First-principles data

## MoSBr (F-43m)
r2SCAN results
density: 5.48 g/cm³
energy above competing phases: -24 meV/atom
cohesive energy: 4.23 eV/atom

## TaTiCrO6 (P312, no. 149)
r2SCAN results
largest atomic moment: 2.34 μB
magnetisation: 0.00 T
lead of parallel spins over the best other order: -3 meV per magnetic atom